| formula | space group | system | functional | remark | vacuum work function [eV] |
|---|---|---|---|---|---|
| HfZn2Ga2 | Cmcm | (001) surface, 7.7 Å film | PBEsol | - | 4.37 |
| YbCuAs2 | P4/nmm | (100) surface, 5.8 Å film | r2SCAN | - | 4.48 |
| Pt8Sn | I4/mmm | (100) surface, 8.4 Å film | optB88-vdW | - | 5.50 |
| AgCu2Al | P4mm, #99 | (110) facet, 6.5 Å film | GAM | doubtful: the k-mesh, or the interpolation on it, may be too coarse | 4.48 |
| SrMgPd | Pnma | (100) surface, 11.3 Å film | r2SCAN | - | 3.66 |
| Hf2TaS4Se2 | C2/m, #12 | free-standing 2D crystal, 1 layer | LDA | - | 5.45 |
| Ta6Nb5 | C2/m | (100) surface, 5.9 Å film | HSE06 | - | 3.53 |
| AuIn3 | Pmmn | (001) surface, 18.1 Å film | r2SCAN | doubtful | 3.97 |
| ScFeSi | P4/nmm, #129 | (100) facet, 9.7 Å film | HSE12s | doubtful | 3.89 |
| Co2Ni8Zn | C2/m, #12 | (001) facet, 10.6 Å film | r2SCAN | - | 4.50 |
| MgSc6Ir5 | Immm | (001) surface, 6.9 Å film | HSE06 | - | 3.75 |
| Rh4NiZn | C2/m, #12 | (010) facet, 3.9 Å film | BLYP+SOC | - | 4.19 |
| Sc3Ga | P63/mmc, #194 | (10-10) facet, 10.7 Å film | vdW-DF | - | 2.55 |
| Ti3TaNb | - | thin (110)-oriented layer, about 10 Å thick (on the ordered crystal's own axes), with Sc for the outermost Nb | BEEF-vdW | - | 3.50 |
| Heusler ScPd2Sn | - | (110) facet, 11.5 Å film | r2SCAN-L | - | 3.92 |
| Zr2TaGe2 | P4/mbm, #127 | (100) facet, 6.9 Å film | WC | - | 3.78 |
| V2ZnN | R-3m, #166 | (11-20) facet, 4.3 Å film | r2SCAN | - | 3.87 |
| TiPt5 | - | thin (100)-oriented layer, about 10 Å thick, with Cu for the outermost Pt | vdW-DF-cx | - | 3.73 |
| HfTaMn2 | P4/mmm, #123 | (110) facet, 6.5 Å film | PBEsol | - | 4.51 |
| Mn2Co2SiGe | P-6m2, #187 | (11-20) facet, 6.0 Å film | LDA | - | 4.87 |
| La2In | Pnma | (001) surface, 19.5 Å film | PBEsol | - | 3.25 |
| NiBiO4 | I41md, #109 | (110) facet, 9.5 Å film | PBEsol | - | 6.33 |
| WPt3 | Pmmn, #59 | (001) facet, 9.7 Å film | PBEsol | - | 5.36 |
| Ba2Ca3Ag2 | C2/m, #12 | (110) facet, 12.6 Å film | r2SCAN | - | 2.49 |